Experiment gives NbB (Cmcm) a Debye temperature of 566 K (calorimetric, traces of Nb3B2, low-temperature specific heat).
Q: What does vdW-DF-cx give for CrB-type niobium monoboride?
A: The P-wave velocity is 8.51 km/s, the v$_{T}$ is 5.22 km/s and the Debye temperature is 763 K.

As measured, Hf (P63/mmc) has a longitudinal speed of sound of 3671 m/s, a transverse speed of sound of 2000 m/s (hcp) and a Debye temperature of 252 K (99.96% purity).
Q: What does r²SCAN+D3 give for hcp hafnium in P6$_{3}$/mmc?
A: The P-wave velocity is 3.82 km/s, the v$_{T}$ is 2.17 km/s and the Debye temperature is 256 K.

In the lab, CeB6 (Pm-3m) shows a Debye temperature of 381 K (298 K, from elastic constants).
Q: What does rVV10 give for CeB6 in Pm-3m?
A: The P-wave velocity is 8.28 km/s, the v$_{T}$ is 4.93 km/s and the Debye temperature is 727 K.

Task: estimate the rev-vdW-DF2 result for B20 PdGa.
Answer: P-wave velocity 4.59 km/s, v$_{T}$ 2.32 km/s and Debye temperature 313 K